| Formula | Space group | Functional | net magnetic moment μ [Bohr magnetons per atom] |
|---|---|---|---|
| Li3CaMnN3 | R-3 | DFT-r2SCAN | 0.00 |